DFT results

[r2SCANh] Ag2GeTe3 [Cmc2_1, no. 36]: calculated E_gap = 0.7 eV [experiment: Ag2GeTe3 (phase not stated): band gap = 0.25 eV (thermal gap, transport)]